Calculated properties

tetragonal Ir-Pd-Pt compound IrPd₁₂Pt₃ [P4/mmm] by DFT-r2SCAN → average QTAIM atomic volume of Ir 16.3 Å^3, average QTAIM atomic volume of Pd 14.3 Å^3, average QTAIM atomic volume of Pt 16.9 Å^3
tetragonal Fe-Ni-Al compound FeNiAl₂ [P4/mmm] by DFT-r2SCAN → resistivity × MFP, worst axis 28.9 ×10⁻¹⁶ Ω m²
monoclinic RbAg₂PSe₃S [Cm] by DFT-HSE06 → computed bandgap 1.62 eV
Ni2RhSb [C2/m] by DFT-r2SCAN → shortest Ni–Sb distance 2.57 Å, minimum Ni–Ni interatomic distance 2.58 Å, shortest Ni–Rh distance 2.63 Å
hexagonal Ca-Au-Ga compound CaAu₆Ga₄ [P6̄] by DFT-r2SCAN → shortest Au–Ga distance 2.50 Å, shortest Ca–Au distance 3.02 Å
KCaReH9 [Pnma] by DFT-r2SCAN → CIELAB lightness 48, a* 13, CIELAB b* (+ yellow, − blue) 16, chroma C* 21
Sc2Zr4C3S3 [C2/c] by DFT-r2SCAN → resistivity × MFP, worst axis 163 ×10⁻¹⁶ Ω m²
tetragonal Hf-Rh-Ga compound HfRh₅Ga₄ [P4/mmm] by DFT-r2SCAN → unscreened Drude plasma frequency ħω_p 4.28 eV, smallest eigenvalue of the unscreened plasma frequency tensor 3.93 eV, lowest plasmon excitation energy 20.00 eV, opaque-surface solar absorptance α_sol 46 %, T_lum (film thickness 10 nm) 26 %, bandwidth of hyperbolic dispersion 0.00 eV
Au3Sn2Ge [Cmc21] by DFT-r2SCAN → main component Vzz of the EFG tensor at Sn 7.38 ×10²¹ V/m², η of the EFG at Sn 0.97, main component Vzz of the EFG tensor at Ge -6.66 ×10²¹ V/m², η of the EFG at Ge 0.38, abs(CQ) for Ge 31.6 MHz, frequency of the uppermost Ge NQR line 5.20 MHz
RbCuCl4 [C2/c] by r²SCAN+rVV10 → E_above_hull 28 meV atom⁻¹, cohesive energy 2.92 eV per atom, calculated density 3.15 g/cm3
cubic barium titanium niobium oxide (Ba₂TiNbO₆) [Fm3̄m] by r²SCAN+U → reflectance at 450 nm 12 %, reflectance at 550 nm 8 %, reflectance at 633 nm 4 %, reflectance at 650 nm 3 %
trigonal BaCaBe₂(BO₃)₂F₂ [P3̄c1] by DFT-r2SCAN → mean net atomic charge of Ba from Bader analysis 1.71 e, mean net atomic charge of Ca from Bader analysis 1.64 e, mean net atomic charge of Be from Bader analysis 1.77 e, mean net atomic charge of B from Bader analysis 2.42 e, mean net atomic charge of O from Bader analysis -1.66 e, mean net atomic charge of F from Bader analysis -0.89 e
tetragonal La-Co-Ga compound LaCo₂Ga₂ [P4/nmm] by DFT-r2SCAN → net magnetic moment μ 0.00 μB per atom
orthorhombic potassium copper zirconium sulfide (KCuZrS₃) [Cmcm] by DFT-r2SCAN → cell volume per atom 21.6 A^3/atom
monoclinic lanthanum gallium silicide (La₃Ga₂Si₂) [C2/m] by DFT-r2SCAN → density of states at the Fermi level 0.42 per eV per atom
triclinic C₁₆H₈Br₂F₄N₂ [P1̄] by r²SCAN+rVV10 → electron DOS mass mde 8.0 m0, electron effective density of states (Nc) at 300 K 5.7e+20 per cm³, gap to the next-higher conduction band 0.40 eV, effective mass of holes 3.8 m0, hole DOS effective mass 5.3 m0, valence band effective density of states Nv at 300 K 3.1e+20 per cm³